DFT results

Ga4Al3As7 [Cm] was studied in PBEsol, where its theoretical widest DOS gap near the Fermi level EF equals 0.790 eV and its theoretical energy gap between occupied and unoccupied states equals 0.790 eV.

Within PBE+D3, the antifluorite potassium selenide (111) surface [Fm-3m] (17.2 Å slab) is found to have a theoretical min. direct gap of 2.251 eV.

Within PBEsol, a neutral Sr vacancy in SrLaGaO4 [Imm2] (under -1.5% of biaxial strain in the (100) plane, 35-atom cell, from the pure elements) is found to have a defect formation energy of 8.5 eV.

A 2D form of TiSnTeSSe2 was studied in MACE-MPA-0 (machine-learned potential), where its E_mix (reference: TiSnS2Se2 and TiSnTe2Se2 sheets of the same type) equals 4.868 meV/atom.

Within GFN1-xTB (tight binding), an arsenic-for-sulfur substitution (As(S)) (site 4 of 4) in Mo3ReS8 [Pmm2] (1 of 16 replaced) (remark: doubtful: it relaxed to a cell whose proportions differ from the given one's by over 8%) is found to have a mean density of states in a window of roughly ±0.4 eV centred on EF of 0.344 states/eV per atom.

Within SCAN, the alpha-magnesium bismuthide (11-20) surface [P-3m1] (4.7 Å slab) is found to have an ionization potential (IP) of 4.7 eV.

Within r2SCAN, Pb substituting for Ge (site 3 of 3) in ZrCo6Ge6 [P-31m] (1 in 18) is found to have a mean density of states in a window of roughly ±0.4 eV centred on EF of 0.600 states/eV per atom.

In experiments on PtSi (Pnma), the work function is 5.4 eV (approximate mid-value of reported values). Within PBE, the orthorhombic platinum silicide (100) surface (5.6 Å slab) is found to have a vacuum work function of 5.1 eV.

Within r2SCAN, the neutral tungsten vacancy (V(W)) in WTaO4 [P-421m] (24 atoms per supercell) is found to have a mean outward relaxation of the nearest neighbours around the defect of 0.187 Å and a largest atomic shift in the host crystal of 0.285 Å.

TiPS3 [R-3] was studied in PBE+D3(BJ), where its Fermi-level density of states equals 0.574 states/eV per atom.

Within optB86b-vdW, TiTaSi2 [R-3m] is found to have a mean density of states in a window of roughly ±0.2 eV centred on EF of 0.622 states/eV per atom and an average vF of 3.968 10⁵ m/s.

Within LDA, the MnCoNi2 (110) surface [Pmmm] (7.9 Å slab) (remark: not the ground state; doubtful) is found to have a total magnetic moment per atom of 1.0 μ_B/atom.

Mg2Cd3Zn3O8 [P3m1] was studied in PBEsol, where its unit cell dimension a equals 3.354 Å and its c equals 22.04 Å.

Within PBE, the (110) surface of InGa2P3 [Cmc21] (3.9 Å film) is found to have an ionization potential (IP) of 5.6 eV.

Within PET-OMat-S (machine-learned potential), RhMnS4 [P21/c] is found to have a formation energy of -0.5 eV per atom.

Within HSE06, the Mg2STe (010) surface [Cm] (10.8 Å slab) is found to have an EA of 3.1 eV.